DFT results

r2SCAN+rVV10 predicts that hexagonal BaTe (space group P63/mmc) has a mean atoms-in-molecules (AIM) charge on Ba of 1.40 e and a mean atoms-in-molecules (AIM) charge on Te of -1.40 e.
r2SCAN meta-GGA predicts that Sc2Pt2In3Ga (space group Cm) has a mean atoms-in-molecules (AIM) charge on Sc of 1.59 e, a mean atoms-in-molecules (AIM) charge on Pt of -1.76 e, a mean atoms-in-molecules (AIM) charge on In of 0.07 e and a mean atoms-in-molecules (AIM) charge on Ga of 0.11 e.
r2SCAN meta-GGA predicts that orthorhombic ThRe4Si2 (space group Pnnm) has a mean atoms-in-molecules (AIM) charge on Th of 1.85 e, a mean atoms-in-molecules (AIM) charge on Re of -0.34 e and a mean atoms-in-molecules (AIM) charge on Si of -0.24 e.
r2SCAN meta-GGA predicts that SrCr5S8 (space group Cm) has a mean atoms-in-molecules (AIM) charge on Sr of 1.56 e, a mean atoms-in-molecules (AIM) charge on Cr of 1.37 e and a mean atoms-in-molecules (AIM) charge on S of -1.05 e.
r2SCAN+rVV10 gives triclinic C16H21ClNRu (space group P-1) a mean atoms-in-molecules (AIM) charge on N of -1.14 e, a mean atoms-in-molecules (AIM) charge on H of 0.06 e, a mean atoms-in-molecules (AIM) charge on Ru of 0.94 e, a mean atoms-in-molecules (AIM) charge on C of -0.03 e and a mean atoms-in-molecules (AIM) charge on Cl of -0.67 e.
r2SCAN meta-GGA gives Na3HfF8 (space group Cmcm) a mean atoms-in-molecules (AIM) charge on Na of 0.92 e, a mean atoms-in-molecules (AIM) charge on Hf of 2.91 e and a mean atoms-in-molecules (AIM) charge on F of -0.71 e.
r2SCAN meta-GGA gives hexagonal BaMgGa4 (space group P6/mmm) a mean atoms-in-molecules (AIM) charge on Ba of 1.17 e, a mean atoms-in-molecules (AIM) charge on Mg of 1.52 e and a mean atoms-in-molecules (AIM) charge on Ga of -0.67 e.
r2SCAN meta-GGA gives monoclinic Sc3AgGa3 (space group C2/m) a mean atoms-in-molecules (AIM) charge on Sc of 1.52 e, a mean atoms-in-molecules (AIM) charge on Ag of -1.00 e and a mean atoms-in-molecules (AIM) charge on Ga of -1.19 e.
r2SCAN+U predicts that Ca2LaUO6 (space group Pc) has a mean atoms-in-molecules (AIM) charge on Ca of 1.59 e, a mean atoms-in-molecules (AIM) charge on La of 2.12 e, a mean atoms-in-molecules (AIM) charge on U of 2.75 e and a mean atoms-in-molecules (AIM) charge on O of -1.34 e.
r2SCAN meta-GGA gives tetragonal Ba5Si2As (space group I4/mcm) a mean atoms-in-molecules (AIM) charge on Ba of 1.09 e, a mean atoms-in-molecules (AIM) charge on Si of -1.65 e and a mean atoms-in-molecules (AIM) charge on As of -1.95 e.
r2SCAN+rVV10 predicts that LiHgSeI (space group Pmma) has a mean atoms-in-molecules (AIM) charge on Li of 0.89 e, a mean atoms-in-molecules (AIM) charge on Hg of 0.43 e, a mean atoms-in-molecules (AIM) charge on Se of -0.61 e and a mean atoms-in-molecules (AIM) charge on I of -0.71 e.
r2SCAN meta-GGA predicts that rhombohedral Sc3RhPt3 (space group R-3) has a mean atoms-in-molecules (AIM) charge on Sc of 1.67 e, a mean atoms-in-molecules (AIM) charge on Rh of -0.91 e and a mean atoms-in-molecules (AIM) charge on Pt of -1.36 e.
r2SCAN meta-GGA predicts that tetragonal K2BaRhO4 (space group I-4m2) has a mean atoms-in-molecules (AIM) charge on K of 0.82 e, a mean atoms-in-molecules (AIM) charge on Ba of 1.58 e, a mean atoms-in-molecules (AIM) charge on Rh of 1.28 e and a mean atoms-in-molecules (AIM) charge on O of -1.13 e.
r2SCAN meta-GGA predicts that hexagonal HfPdSi (space group P-62m) has a mean atoms-in-molecules (AIM) charge on Hf of 1.67 e, a mean atoms-in-molecules (AIM) charge on Pd of -0.96 e and a mean atoms-in-molecules (AIM) charge on Si of -0.71 e.
r2SCAN meta-GGA gives orthorhombic Y2NiRhGa4 (space group Amm2) a mean atoms-in-molecules (AIM) charge on Y of 1.67 e, a mean atoms-in-molecules (AIM) charge on Ni of -0.85 e, a mean atoms-in-molecules (AIM) charge on Rh of -1.34 e and a mean atoms-in-molecules (AIM) charge on Ga of -0.28 e.
r2SCAN meta-GGA predicts that tetragonal Ti3VCo2 (space group P4/mmm) has a mean atoms-in-molecules (AIM) charge on Ti of 1.09 e, a mean atoms-in-molecules (AIM) charge on V of -0.58 e and a mean atoms-in-molecules (AIM) charge on Co of -1.34 e.
r2SCAN meta-GGA predicts that tetragonal Bi2Cu2HfO4S2 (space group I4/mmm) has a mean atoms-in-molecules (AIM) charge on Bi of 1.83 e, a mean atoms-in-molecules (AIM) charge on Cu of 0.46 e, a mean atoms-in-molecules (AIM) charge on Hf of 2.77 e, a mean atoms-in-molecules (AIM) charge on O of -1.32 e and a mean atoms-in-molecules (AIM) charge on S of -1.04 e.
r2SCAN meta-GGA gives orthorhombic Y3AuZn3 (space group Imm2) a mean atoms-in-molecules (AIM) charge on Y of 1.55 e, a mean atoms-in-molecules (AIM) charge on Au of -1.60 e and a mean atoms-in-molecules (AIM) charge on Zn of -1.01 e.
r2SCAN meta-GGA predicts that tetragonal Zr2TiIr9 (space group P4/mmm) has a mean atoms-in-molecules (AIM) charge on Zr of 1.85 e, a mean atoms-in-molecules (AIM) charge on Ti of 1.64 e and a mean atoms-in-molecules (AIM) charge on Ir of -0.59 e.
r2SCAN meta-GGA gives hexagonal BiPt3O8 (space group P63mc) a mean atoms-in-molecules (AIM) charge on Bi of 2.13 e, a mean atoms-in-molecules (AIM) charge on Pt of 1.63 e and a mean atoms-in-molecules (AIM) charge on O of -0.88 e.
r2SCAN meta-GGA predicts that YIr2Ga2 (space group P4/nmm) has a mean atoms-in-molecules (AIM) charge on Y of 1.87 e, a mean atoms-in-molecules (AIM) charge on Ir of -1.38 e and a mean atoms-in-molecules (AIM) charge on Ga of 0.45 e.
r2SCAN meta-GGA predicts that tetragonal RhIr4Al5 (space group P4/mmm) has a mean atoms-in-molecules (AIM) charge on Rh of -2.02 e, a mean atoms-in-molecules (AIM) charge on Ir of -2.32 e and a mean atoms-in-molecules (AIM) charge on Al of 2.26 e.
r2SCAN+rVV10 gives La6PtSe3S2 (space group C2/m) a mean atoms-in-molecules (AIM) charge on La of 1.58 e, a mean atoms-in-molecules (AIM) charge on Pt of -1.97 e, a mean atoms-in-molecules (AIM) charge on Se of -1.45 e and a mean atoms-in-molecules (AIM) charge on S of -1.57 e.
r2SCAN meta-GGA gives rhombohedral HfFeCo2 (space group R-3m) a mean atoms-in-molecules (AIM) charge on Hf of 1.50 e, a mean atoms-in-molecules (AIM) charge on Fe of -0.21 e and a mean atoms-in-molecules (AIM) charge on Co of -0.64 e.